Formula; System; Theory; Remark; Result
Si–O bond cleavage in Si(OH)F2-OSiH3 (a cluster model of SiO2) by H3PO4 in aqueous solution; 1 M etchant, 2 more waters treated explicitly, associative channel; ωB97M-V/SMD//B3LYP-D4; this method missed its lab check; "Gibbs free energy of the reactant complex relative to the separated reactants at 25 °C 6.6 kJ/mol; activation free energy from the separated reactants to the first transition state (Si–O bond formation) at 25 °C 20.9 kJ/mol; relative Gibbs energy of intermediate 1 (adduct, 25 °C, separated reactants = 0) 15.4 kJ/mol; second-intermediate free energy referenced to the free reactants (adduct, 25 °C) 46.7 kJ/mol; relative Gibbs energy of the post-reaction complex (25 °C, separated reactants as zero) 32.6 kJ/mol"
aqueous-phase scission of the titanium–oxygen bond in Ti(OH)3-OTi(OH)3 (a molecular model for TiO2) by the H2PO4⁻ ion; with 3 extra explicit water molecules and 1 M etchant, route where the new group first attaches to the metal; ωB97M-V/C-PCM//B3LYP-D4; "this method missed its lab check; includes the metal's uptake of water; the metal may hold too few waters; forms with a further bridge, which can be much lower, were left out"; "Gibbs free energy of the reactant complex relative to the separated reactants at 25 °C -22.6 kJ/mol; Gibbs energy with respect to the infinitely separated reactants of the intermediate with the bond intact and a new group other than water coordinated to the metal at 25 °C -53.7 kJ/mol; Gibbs energy at 25 °C of the second transition state, where the titanium–oxygen bond breaks, referenced to infinitely separated reactants 2.3 kJ/mol; relative Gibbs energy of the post-reaction complex (25 °C, separated reactants as zero) -9.3 kJ/mol"
Si-Ge bond oxidation of the SiGe model cluster SiH2(OH)-GeH3 by aqueous peroxyacetic acid/HF; 3 more explicit waters, c(etchant) = 1 mol/L, etchant preassembled, oxidation in multiple steps; LC-ωPBE-D3(BJ)/SMD//B3LYP-D4; this method missed its lab check; "Gibbs free energy of the reactant complex relative to the separated reactants at 25 °C 21.7 kJ/mol; free energy of activation from the separated reactants to the first transition state at 25 °C (Si–F bond formation with 5 hydrogen transfers) 59.7 kJ/mol; relative Gibbs energy of intermediate 1 (adduct, 25 °C, separated reactants = 0) 10.1 kJ/mol; G_rel of the second TS (H transfer and Si–O bond formation, 25 °C, zero at the isolated reactants) 77.0 kJ/mol; second-intermediate free energy referenced to the free reactants (adduct, 25 °C) 78.3 kJ/mol; Gibbs energy of the third transition state relative to the separated reactants (Ge-O forms, Si-Ge breaks and O-O breaks, 25 °C) 97.5 kJ/mol"
Si-C bond-breaking step in wet etching of low-k SiCOH (modeled by the Si(OH)3-CH3 cluster) by aqueous HF2⁻; 1 extra explicit H2O, 1 M etchant, associative mechanism; LC-ωPBE-D3(BJ)/SMD//B3LYP-D4; "this method missed its lab check; with so few waters the separated reactants lie too high, so the etchant seems too reactive"; "Gibbs free energy of the reactant complex relative to the separated reactants at 25 °C 13.6 kJ/mol; activation free energy from the separated reactants to the first transition state (Si–F bond formation) at 25 °C 63.9 kJ/mol; Gibbs energy of the addition intermediate at 25 °C measured from the isolated reactants 47.1 kJ/mol; Gibbs free energy change ΔG on going from the separated reactants to the second TS (Si–C scission and hydrogen transfer) at 25 °C 159.1 kJ/mol; relative Gibbs energy of the post-reaction complex (25 °C, separated reactants as zero) -72.4 kJ/mol"
Si(NHSiH3)2(OH)-NHSiH3 + HO2⁻ (O-O intact) in aqueous solution, Si-N bond cleavage (silicon nitride cluster model); 1 M etchant, 3 more waters treated explicitly, associative channel; LC-ωPBE-D3(BJ)/SMD//B3LYP-D4; this method missed its lab check; "Gibbs free energy of the reactant complex relative to the separated reactants at 25 °C -7.0 kJ/mol; activation free energy from the separated reactants to the first transition state (Si–O bond formation) at 25 °C 38.8 kJ/mol; relative Gibbs energy of intermediate 1 (adduct, 25 °C, separated reactants = 0) 26.4 kJ/mol; free energy of the hydrogen-transfer transition state TS2 with respect to the isolated reactants at 25 °C 48.4 kJ/mol; second-intermediate free energy referenced to the free reactants (adduct, 25 °C) 39.6 kJ/mol; Int3 adduct free energy vs. free reactants (25 °C) 36.8 kJ/mol"
Si–O bond cleavage in Si(OSiH3)2(OH)-OH (SiO2 cluster model) by HF2⁻ and NH4⁺ in aqueous solution; microsolvated by 3 additional H2O, c(preassociated etchant) = 1 mol/L, associative path; ωB97M-V/SMD//B3LYP-D4; this method missed its lab check; "Gibbs free energy of the reactant complex relative to the separated reactants at 25 °C 11.8 kJ/mol; activation free energy from the separated reactants to the first transition state (Si–F bond formation) at 25 °C 49.1 kJ/mol; relative Gibbs energy of intermediate 1 (adduct, 25 °C, separated reactants = 0) 35.7 kJ/mol; free energy of the hydrogen-transfer transition state TS2 with respect to the isolated reactants at 25 °C 58.2 kJ/mol; second-intermediate free energy referenced to the free reactants (adduct, 25 °C) 26.2 kJ/mol; Int3 adduct free energy vs. free reactants (25 °C) 31.3 kJ/mol"
aqueous HF/H3O⁺ cleavage of the Ge–Ge bond in GeH(OH)2–GeH3, a cluster model for germanium; microsolvated by 3 additional H2O, c(preassociated etchant) = 1 mol/L, associative path; r2SCAN-D4/SMD//B3LYP-D4; this method missed its lab check; "Gibbs free energy of the reactant complex relative to the separated reactants at 25 °C 9.2 kJ/mol; relative Gibbs energy of intermediate 1 (adduct, 25 °C, separated reactants = 0) 60.8 kJ/mol; ΔG(separated reactants → TS2) for Ge–Ge bond cleavage at 25 °C 153.7 kJ/mol; Gibbs free energy change at 25 °C from the separated reactants to the second intermediate, with the bond broken and a new group bonded to the central atom 142.6 kJ/mol; free energy at 25 °C of the third activated complex (2 hydrogen transfers) with the separated reactants taken as zero 137.7 kJ/mol; relative Gibbs energy of the post-reaction complex (25 °C, separated reactants as zero) 5.4 kJ/mol"
aqueous-phase scission of the indium–nitrogen bond in InCl2(H2O)-NHIn(OH)2(H2O) (a molecular model for InN) by the OH⁻ ion; 1 M etchant, +3 explicit H2O, hydrolytic cleavage; PBE0-D3(BJ)/SMD//B3LYP-D4; "this method missed its lab check; includes the metal's uptake of water; the metal may hold too few waters; forms with a further bridge, which can be much lower, were left out"; "Gibbs free energy of the reactant complex relative to the separated reactants at 25 °C -42.0 kJ/mol; ΔG(separated reactants → TS) at 25 °C for In–N rupture 12.8 kJ/mol; relative Gibbs energy of the post-reaction complex (25 °C, separated reactants as zero) -50.4 kJ/mol"
breaking of the Si–O bond of Si(CH3)2–O by the OH⁻ ion in aqueous solution, in the Si(CH3)2O(SiH2O)3 ring representing a low-k organosilicate; 1 M etchant, 3 more waters treated explicitly, associative channel; PBE0-D3(BJ)/SMD//B3LYP-D4; this method missed its lab check; "Gibbs free energy of the reactant complex relative to the separated reactants at 25 °C 39.3 kJ/mol; activation free energy from the separated reactants to the first transition state (Si–O bond formation) at 25 °C 73.7 kJ/mol; Gibbs energy of the addition intermediate at 25 °C measured from the isolated reactants 54.6 kJ/mol; Gibbs energy at 25 °C of the second transition state, where the silicon–oxygen bond breaks, referenced to infinitely separated reactants 63.1 kJ/mol; relative Gibbs energy of the post-reaction complex (25 °C, separated reactants as zero) -6.6 kJ/mol"
wet-etch step in which aqueous H3PO4 breaks the In-O bond of In(OH)2(H2O)-OZn(OH)(H2O)2 (cluster model of an IGZO- or ITO-type oxide of In, Ga, Zn or Sn); with 3 extra explicit water molecules and 1 M etchant, route where the new group first attaches to the metal; r2SCAN-D4/SMD//B3LYP-D4; "this method missed its lab check; includes the metal's uptake of water; the metal may hold too few waters; forms with a further bridge, which can be much lower, were left out"; "Gibbs free energy of the reactant complex relative to the separated reactants at 25 °C -81.1 kJ/mol; activation free energy from the separated reactants to the first transition state (In–O bond formation) at 25 °C -64.1 kJ/mol; Gibbs energy with respect to the infinitely separated reactants of the intermediate with the bond intact and a new group other than water coordinated to the metal at 25 °C -98.6 kJ/mol; ΔG(TS2, In–O cleavage + H transfer) vs. separated reactants at 25 °C -71.5 kJ/mol; relative Gibbs energy of the post-reaction complex (25 °C, separated reactants as zero) -82.7 kJ/mol"
Ti–O bond-breaking reaction between OH⁻ and TiF3-OSi(OH)3 (titanium silicate in the cluster approximation) under aqueous conditions; 1 M etchant, +3 explicit H2O, hydrolytic cleavage; PBE0-D3(BJ)/SMD//B3LYP-D4; "this method missed its lab check; includes the metal's uptake of water; the metal may hold too few waters; forms with a further bridge, which can be much lower, were left out"; "Gibbs free energy of the reactant complex relative to the separated reactants at 25 °C -92.3 kJ/mol; ΔG(separated reactants → TS) at 25 °C for Ti–O rupture -68.1 kJ/mol; relative Gibbs energy of the post-reaction complex (25 °C, separated reactants as zero) -85.5 kJ/mol"
aqueous cleavage of the Si-O bond of Si(OH)F2-OH by two HF; microsolvated by 3 additional H2O, c(preassociated etchant) = 1 mol/L, associative path; ωB97M-V/SMD//B3LYP-D4; this method missed its lab check; "Gibbs free energy of the reactant complex relative to the separated reactants at 25 °C 18.6 kJ/mol; free energy of activation from the separated reactants to the first transition state at 25 °C (Si–F bond formation with 2 hydrogen transfers) 39.6 kJ/mol; relative Gibbs energy of intermediate 1 (adduct, 25 °C, separated reactants = 0) 10.6 kJ/mol; second-intermediate free energy referenced to the free reactants (adduct, 25 °C) 9.3 kJ/mol; free energy of the third transition state (Si-O bond breaking) with respect to the isolated reactants at 25 °C 30.1 kJ/mol; relative Gibbs energy of the post-reaction complex (25 °C, separated reactants as zero) -15.3 kJ/mol"
cleavage of the Si–O bond in the Zr silicate model cluster SiF3-OZr(OH)3 by aqueous HF2⁻; 1 M etchant, 3 more waters treated explicitly, associative channel; r2SCAN-D4/SMD//B3LYP-D4; "this method missed its lab check; includes the metal's uptake of water; the metal may hold too few waters; forms with a further bridge, which can be much lower, were left out"; "Gibbs free energy of the reactant complex relative to the separated reactants at 25 °C -44.4 kJ/mol; activation free energy from the separated reactants to the first transition state (Si–F bond formation) at 25 °C -36.9 kJ/mol; relative Gibbs energy of intermediate 1 (adduct, 25 °C, separated reactants = 0) -70.4 kJ/mol; free energy of the hydrogen-transfer transition state TS2 with respect to the isolated reactants at 25 °C -45.2 kJ/mol; second-intermediate free energy referenced to the free reactants (adduct, 25 °C) -55.0 kJ/mol; relative Gibbs energy of the third transition state (Si-F bond formation, 25 °C, separated reactants = 0) -35.7 kJ/mol"
the aqueous cleavage of the Si-O bond of Si(CH3)(OH)2-OSiH3 (a cluster model of a low-k organosilicate) by HF2⁻; 4 further explicit waters, etchant at 1 mol/L, associative path; PBE0-D3(BJ)/SMD//B3LYP-D4; this method missed its lab check; "Gibbs free energy of the reactant complex relative to the separated reactants at 25 °C 6.5 kJ/mol; activation free energy from the separated reactants to the first transition state (Si–F bond formation) at 25 °C 54.0 kJ/mol; Gibbs energy of the addition intermediate at 25 °C measured from the isolated reactants 49.7 kJ/mol; ΔG(TS2, Si–O cleavage + H transfer) vs. separated reactants at 25 °C 56.7 kJ/mol; relative Gibbs energy of the post-reaction complex (25 °C, separated reactants as zero) 12.2 kJ/mol"
aqueous cleavage of the Ge-Ge bond of Ge(OGeH3)(GeH3)2-GeH3 (a cluster model of germanium under its native oxide) by F⁻; 3 additional explicit water molecules, 1 M etchant, direct pathway without adduct formation; PBE0-D3(BJ)/SMD//B3LYP-D4; this method missed its lab check; "Gibbs free energy of the reactant complex relative to the separated reactants at 25 °C 28.8 kJ/mol; Gibbs free energy of the intermediate (bond cleaved, new group on the central atom) relative to the separated reactants at 25 °C 119.6 kJ/mol; G_rel of the second TS (H transfer and Ge–O bond formation, 25 °C, zero at the isolated reactants) 143.4 kJ/mol; relative Gibbs energy of the post-reaction complex (25 °C, separated reactants as zero) 69.1 kJ/mol"
the aqueous cleavage of the Si-O bond of Si(OH)3-OSi(OH)2F (a cluster model of SiO2) by HF; 3 further explicit waters, etchant at 1 mol/L, associative path; ωB97M-V/C-PCM//B3LYP-D4; this method missed its lab check; "Gibbs free energy of the reactant complex relative to the separated reactants at 25 °C 13.2 kJ/mol; free energy of activation from the separated reactants to the first transition state at 25 °C (Si–F bond formation with 2 hydrogen transfers) 56.7 kJ/mol; relative Gibbs energy of intermediate 1 (adduct, 25 °C, separated reactants = 0) 39.7 kJ/mol; free energy of the hydrogen-transfer transition state TS2 with respect to the isolated reactants at 25 °C 35.5 kJ/mol; second-intermediate free energy referenced to the free reactants (adduct, 25 °C) 31.9 kJ/mol; free energy of the third transition state (Si-O bond breaking) with respect to the isolated reactants at 25 °C 32.0 kJ/mol"
Al–Sb bond cleavage in AlCl2(H2O)-SbH2 (a cluster model of AlSb) by H3PO4 in aqueous solution; with 3 extra explicit water molecules and 1 M etchant, route where the new group first attaches to the metal; r2SCAN-D4/SMD//B3LYP-D4; "this method missed its lab check; includes the metal's uptake of water; the metal may hold too few waters"; "Gibbs free energy of the reactant complex relative to the separated reactants at 25 °C -2.6 kJ/mol; ΔG at 25 °C from the separated reactants to the first transition state (Al–O bond formation with hydrogen transfer) 16.8 kJ/mol; Gibbs energy with respect to the infinitely separated reactants of the intermediate with the bond intact and a new group other than water coordinated to the metal at 25 °C -35.8 kJ/mol; ΔG_TS2 (Al-Sb breaking + 2 H transfers, T = 25 °C, relative to the free reactants) -1.0 kJ/mol; relative Gibbs energy of the post-reaction complex (25 °C, separated reactants as zero) -111.7 kJ/mol"
Si–Ge bond scission in SiH(GeH3)2-GeH3, a molecular model of SiGe, via acidic hydrolysis with H3O⁺ in water; 3 additional explicit water molecules, 1 M etchant, direct pathway without adduct formation; r2SCAN-D4/SMD//B3LYP-D4; "this method missed its lab check; probably too high, as the hydronium must stay beside the bond"; "Gibbs free energy of the reactant complex relative to the separated reactants at 25 °C 35.3 kJ/mol; free energy of activation for Si–O bond formation with Si–Ge bond cleavage and 2 hydrogen transfers at 25 °C, measured from the isolated reactants 165.8 kJ/mol; relative Gibbs energy of the post-reaction complex (25 °C, separated reactants as zero) 4.3 kJ/mol"
the aqueous cleavage of the Si-N bond of Si(NHSiH3)2(NH2)-NH2 (a cluster model of silicon nitride) by HF with HCl; 3 further explicit waters, etchant at 1 mol/L, its parts already together, associative path; r2SCAN-D4/SMD//B3LYP-D4; this method missed its lab check; "Gibbs free energy of the reactant complex relative to the separated reactants at 25 °C -28.5 kJ/mol; activation free energy from the separated reactants to the first transition state (Si–F bond formation) at 25 °C -13.3 kJ/mol; Gibbs energy of the addition intermediate at 25 °C measured from the isolated reactants -109.3 kJ/mol; Gibbs energy at 25 °C of the second transition state, where the silicon–nitrogen bond breaks, referenced to infinitely separated reactants -51.6 kJ/mol; relative Gibbs energy of the post-reaction complex (25 °C, separated reactants as zero) -149.4 kJ/mol"
hydrolysis of the Si–N bond in the silicon nitride cluster model Si(NH2)2(OH)-NHSiH3 by water in aqueous solution; no extra explicit waters, [etchant] = 1 mol/L, by an associative mechanism; DLPNO-CCSD(T)/CBS//B3LYP-D4 plus ωB97M-V/SMD solvation; this method missed its lab check; "Gibbs free energy of the reactant complex relative to the separated reactants at 25 °C 8.8 kJ/mol; ΔG at 25 °C from the separated reactants to the first transition state (Si–O bond formation with hydrogen transfer) 103.0 kJ/mol; Gibbs energy of the addition intermediate at 25 °C measured from the isolated reactants -7.8 kJ/mol; ΔG(TS2, Si–N cleavage + H transfer) vs. separated reactants at 25 °C 96.7 kJ/mol; relative Gibbs energy of the post-reaction complex (25 °C, separated reactants as zero) -17.7 kJ/mol"
the aqueous cleavage of the Si-O bond of Si(C(CH3)3)(CH3)2-OSiH3 (a cluster model of a silylated oxide or low-k film) by water (helped by H3PO4); 3 further explicit waters, etchant at 1 mol/L, direct path with no adduct; ωB97M-V/SMD//B3LYP-D4; this method missed its lab check; "Gibbs free energy of the reactant complex relative to the separated reactants at 25 °C 23.9 kJ/mol; free energy of activation (ΔG‡) measured from the separate reactants for replacing one Si-O bond by a new Si-O bond with 2 hydrogen transfers at 25 °C 119.2 kJ/mol; relative Gibbs energy of the post-reaction complex (25 °C, separated reactants as zero) 35.9 kJ/mol"
the aqueous cleavage of the Si-O bond of Si(CH2CH2CF3)(CH3)2-OSiH3 (a cluster model of a silylated oxide or low-k film) by HF; 3 further explicit waters, etchant at 1 mol/L, associative path; r2SCAN-D4/SMD//B3LYP-D4; this method missed its lab check; "Gibbs free energy of the reactant complex relative to the separated reactants at 25 °C 26.8 kJ/mol; Gibbs energy of the addition intermediate at 25 °C measured from the isolated reactants 102.3 kJ/mol; relative Gibbs energy of the post-reaction complex (25 °C, separated reactants as zero) 20.9 kJ/mol"
OH⁻-induced splitting of the Si–N bond of the water-solvated silicon nitride cluster Si(OH)3-NHSiH3; 1 M etchant, 4 more waters treated explicitly, associative channel; r2SCAN-D4/SMD//B3LYP-D4; this method missed its lab check; "Gibbs free energy of the reactant complex relative to the separated reactants at 25 °C -22.7 kJ/mol; ΔG at 25 °C from the separated reactants to the first transition state (Si–O bond formation with hydrogen transfer) 36.7 kJ/mol; relative Gibbs energy of intermediate 1 (adduct, 25 °C, separated reactants = 0) 12.7 kJ/mol; free energy of the hydrogen-transfer transition state TS2 with respect to the isolated reactants at 25 °C 32.6 kJ/mol; second-intermediate free energy referenced to the free reactants (adduct, 25 °C) 22.6 kJ/mol; relative Gibbs energy of the post-reaction complex (25 °C, separated reactants as zero) -51.7 kJ/mol"
aqueous Ge–Si hydrolysis (cluster: GeH(SiH3)(OH)-SiH3, model for: SiGe, reagent: H2O, assisting species: NH3); 1 M etchant, 3 more waters treated explicitly, associative channel; r2SCAN-D4/SMD//B3LYP-D4; this method missed its lab check; "Gibbs free energy of the reactant complex relative to the separated reactants at 25 °C 16.3 kJ/mol; relative Gibbs energy of intermediate 1 (adduct, 25 °C, separated reactants = 0) 47.4 kJ/mol; Gibbs energy at 25 °C of the second transition state, where the germanium–silicon bond breaks, referenced to infinitely separated reactants 119.2 kJ/mol; Gibbs free energy change at 25 °C from the separated reactants to the second intermediate, with the bond broken and a new group bonded to the central atom 106.5 kJ/mol; relative Gibbs energy of the third transition state (hydrogen transfer, 25 °C, separated reactants = 0) 103.0 kJ/mol; relative Gibbs energy of the post-reaction complex (25 °C, separated reactants as zero) 3.9 kJ/mol"